Computed values

We ran GGA-PBEsol on MnFe$_{3}$Ni$_{4}$ (P2/m) ((001) in-plane biaxial strain of +1.5%) and found that its volume is 11.0 Å³ per atom.
When ScAl$_{2}$GaO$_{6}$ (R3) (+3.38% shear, axes [1-100] and [0001]) is calculated with r²SCAN, the energy relative to the unstrained cell is 3.556 meV/atom and the shear stress is 3.471 GPa.